{"formula": "Rh-Pt compound Rh3Pt", "sg": "Pm-3m", "xc": "DFT (PBEsol)", "near-Fermi-level density of states (DOS, window half-width ≈ 0.4 eV) [states/eV per atom]": 1.479}
{"formula": "Ca-Pt-Al compound Ca3Pt7Al2", "sg": "C2/m", "case": "neutral vacancy on the calcium sublattice (V(Ca)) (20-fold site), supercell of 36 atoms", "xc": "r2SCAN meta-GGA", "near-Fermi-level density of states (DOS, window half-width ≈ 0.4 eV) [states/eV per atom]": 0.425}
{"formula": "AgZnGaSe3 (silver zinc gallium selenide)", "sg": "P1", "xc": "PET-OMAD-S (machine-learned potential)", "bulk modulus K [GPa]": 59}
{"formula": "(100) HfGeO4 surface", "sg": "P-421m", "case": "6.9 Å thick", "xc": "rSCAN", "ionization energy [eV]": 8.00}
{"formula": "Nb3Te2 (niobium telluride)", "sg": "I4/mmm", "xc": "vdW-DF3-opt1", "near-Fermi-level density of states (DOS, window half-width ≈ 0.4 eV) [states/eV per atom]": 0.575}
{"formula": "Rh3Sn4", "case": "(100) film, about 12 Å thick, with Cu for the outermost Rh", "xc": "WC", "near-Fermi-level density of states (DOS, window half-width ≈ 0.2 eV) [states/eV per atom]": 0.597}
{"formula": "Li2O", "sg": "P42/mnm", "case": "(110) surface, 9.1 Å film", "xc": "HSE06 hybrid DFT", "computed band gap [eV]": 3.24, "measured": "bulk Li2O (Fm-3m): band gap = 8.0 eV (single crystal)"}
{"formula": "(11-20) ordered Sr0.5Ca0.5AuZn surface", "sg": "P-3m1", "case": "11.3 Å thick", "xc": "HSE12s", "computed band gap [eV]": 0.00}
{"formula": "Pt-Au-Cu-In compound PtAuCuIn", "sg": "I-4m2", "xc": "HSE06 hybrid DFT", "near-Fermi-level density of states (DOS, window half-width ≈ 0.2 eV) [states/eV per atom]": 0.235, "average band velocity magnitude at EF [10⁵ m/s]": 11.64}
{"formula": "TiRh2", "case": "(010) film, about 8 Å thick", "xc": "HISS", "vacuum work function [eV]": 4.21}
{"formula": "Ni3CoGe2Si2", "sg": "Amm2", "case": "neutral vacancy on the silicon sublattice (V(Si)) (10-fold site), 32-atom supercell, elemental reference states", "xc": "r2SCAN+SOC", "remark": "doubtful: it includes the strain energy of another functional's geometry", "ΔEf [eV]": 2.12}
{"formula": "chalcopyrite GaAgS2", "sg": "I-42d", "xc": "SevenNet-l3i5+D3(BJ) (machine-learned potential)", "second-order elastic constant C44 [GPa]": 13.57, "ν_VRH": 0.402, "polycrystalline P-wave velocity [km/s]": 4.282, "shear sound speed (polycrystalline) [km/s]": 1.732, "Debye temperature derived from elastic moduli [K]": 210.6, "measured": "C44 = 24.1 GPa (tetragonal, single crystal, 298 K), Poisson's ratio = 0.37, Debye temperature = 255 K (T -> 0 K)"}
{"formula": "Cr-Ir-Pd compound CrIr2Pd", "sg": "R-3m", "xc": "MS-B86bl", "near-Fermi-level density of states (DOS, window half-width ≈ 0.2 eV) [states/eV per atom]": 0.848, "average band velocity magnitude at EF [10⁵ m/s]": 4.977}
{"formula": "Ga2Al3Sb5", "sg": "Cm", "xc": "r2SCAN meta-GGA", "average volume per atom [Å^3/atom]": 29.3}
{"formula": "SnPtO4 (tin platinum oxide)", "sg": "Cmmm", "case": "(100) surface plane, 16.3 Å thick", "xc": "r2SCAN meta-GGA", "surface energy [J m-2]": 1.76}
{"formula": "Cd3ZnS4", "sg": "Cc", "case": "neutral S vacancy (site 4 of 4), 32-atom cell", "xc": "HSE12s", "computed max. energy gap near EF [eV]": 2.409, "computed highest occupied to lowest unoccupied eigenvalue gap [eV]": 2.409}
{"formula": "Pt-In compound Pt3In", "sg": "I4/mmm", "case": "(100) surface plane, 6.1 Å thick", "xc": "r2SCAN meta-GGA", "near-Fermi-level density of states (DOS, window half-width ≈ 0.2 eV) [states/eV per atom]": 0.820}
{"formula": "Co2Cu2Al", "sg": "R-3m", "case": "(10-11) surface, 6.6 Å film", "xc": "HSE06 hybrid DFT", "remark": "doubtful: it includes the strain energy of another functional's geometry", "surface energy [J m-2]": -0.14}
{"formula": "K2LaO6At", "sg": "Fm-3m", "case": "Se substituting for At, 1 in 4", "xc": "HSE12", "remark": "doubtful", "computed max. energy gap near EF [eV]": 1.364}
{"formula": "Rh2O3(II)-type Fe2O3", "sg": "Pbcn", "case": "Cl substituting for O (site 1 of 2), 1 in 24", "xc": "DFT (PBEsol)", "remark": "doubtful: the moment doesn't fit the electron count, so bands are partly filled on this k-mesh", "near-Fermi-level density of states (DOS, window half-width ≈ 0.4 eV) [states/eV per atom]": 0.831, "spin polarization near the Fermi level [%]": -53.29, "cell spin magnetic moment [Bohr magnetons]": 20.47, "largest atomic spin magnetic moment [Bohr magnetons]": 3.237}
{"formula": "FrCrSe2 (francium chromium selenide)", "sg": "R3m", "case": "substitutional phosphorus impurity at the selenium site (P(Se)) (site 1 of 2), on 1 of 14 sublattice sites", "xc": "HSE06 hybrid DFT", "computed highest occupied to lowest unoccupied eigenvalue gap [eV]": 0.808, "cell spin magnetic moment [Bohr magnetons]": 20, "largest atomic spin magnetic moment [Bohr magnetons]": 3.273}
{"formula": "(10-10) Eu2PBr surface", "sg": "R-3m", "case": "3.6 Å thick", "xc": "DFT (PBEsol)", "mean nearest-neighbour (NN) spacing [Å]": 2.859, "film thickness measured between the outermost atomic centers [Å]": 6.197, "closest atom–atom distance [Å]": 2.718}
{"formula": "Sr-Pt-Au-Al compound SrPtAuAl5", "sg": "Imm2", "case": "(100) surface plane, 8.2 Å thick", "xc": "DFT (PBEsol)", "vacuum work function [eV]": 4.13}
{"formula": "ordered In0.75Ga0.25As", "sg": "Pm-3m", "xc": "DFT (PBEsol)", "average volume per atom [Å^3/atom]": 21.7}
{"formula": "Hf-Ga-Bi compound Hf6GaBi2", "sg": "P-62m", "case": "(10-10) surface plane, 6.6 Å thick", "xc": "r2SCAN+SOC", "vacuum work function [eV]": 3.88}
{"formula": "Hf3VAl2C2 (hafnium vanadium aluminum carbide)", "sg": "P3m1", "case": "(11-20) surface plane, 6.3 Å thick", "xc": "r2SCAN meta-GGA", "near-Fermi-level density of states (DOS, window half-width ≈ 0.2 eV) [states/eV per atom]": 0.581}
{"formula": "CdSb2 (cadmium antimonide)", "sg": "P-3m1", "case": "(0001) surface plane, 21.9 Å thick", "xc": "vdW-DF3-opt1", "vacuum work function [eV]": 5.06}
{"formula": "TeS", "sg": "C2", "xc": "rVV10", "remark": "doubtful: it relaxed to a cell whose proportions differ from the given one's by over 8%", "average volume per atom [Å^3/atom]": 29.2}
{"formula": "Ca2Al2O5 (calcium aluminum oxide)", "sg": "Ima2", "case": "substitutional zirconium impurity at the aluminum site (Zr(Al)) (4-fold site), on 1 of 8 sublattice sites", "xc": "r2SCAN meta-GGA", "cell spin magnetic moment [Bohr magnetons]": 1, "largest atomic spin magnetic moment [Bohr magnetons]": 0.208}
{"formula": "Li5CuO4 (lithium copper oxide)", "sg": "P-1", "case": "(100) surface plane, 13.2 Å thick", "xc": "HISS", "remark": "doubtful: it includes the strain energy of another functional's geometry", "surface energy [J m-2]": 0.61}
{"formula": "Nb4Pd3PtGe4 (niobium palladium platinum germanide)", "sg": "Pm", "xc": "DFT (PBEsol)", "E_form [eV/atom]": -0.58}
{"formula": "NbW2Si6 (niobium tungsten silicide)", "sg": "I4/mmm", "case": "(110) surface plane, 9.1 Å thick", "xc": "DFT (PBEsol)", "surface energy [J m-2]": 2.45}